DFT results

V$_4$PdP$_5$ (space group P6$_3$/mmc) by r2SCAN => largest atomic moment 1.19 μB, magnetisation 0.00 T, size of the spin polarisation at Fermi level 0.0 %, lead of parallel spins over the best other order -52.9 meV per magnetic atom
FeOCl (space group Cm) by r²SCAN+U => formation energy -1.39 eV/atom [measured: FeOCl (Pmmn): formation enthalpy -99.1 kcal/mol, or -1.43 eV/atom (298 K)]
PdI2Br (space group C2) by r²SCAN+rVV10 => volume 30.6 Å³/atom
strontium nickelate (space group P6$_3$mc) by PBE => magnetic moment 0.00 μB/atom